Simulation summary

Ge3Si3N8 (space group R-3m)
functional: GGA-PBE
elastic tensor component C33: 601.1 GPa
elastic tensor component C44: 176.1 GPa
Hill-averaged Poisson ratio: 0.188
empirically predicted hardness H_V: 30.34 GPa
polycrystalline longitudinal sound velocity: 9.961 km s⁻¹
polycrystalline transverse sound velocity: 6.176 km s⁻¹

TiZrNTe2 (space group R3m)
functional: PBE+D3(BJ)
elastic tensor component C33: 72.94 GPa
elastic tensor component C44: 13.40 GPa

RbKSn2O3 (space group R-3m)
functional: GGA-PBE
elastic tensor component C33: 42.44 GPa
elastic tensor component C44: 9.30 GPa
max. Γ phonon freq. (computed cell): 644.0 cm⁻¹
Hill-averaged Poisson ratio: 0.223
polycrystalline longitudinal sound velocity: 3.490 km s⁻¹
polycrystalline transverse sound velocity: 2.084 km s⁻¹

Ni4InSb (space group P-6m2)
functional: GGA-PBE
elastic tensor component C33: 265.1 GPa
elastic tensor component C44: 19.67 GPa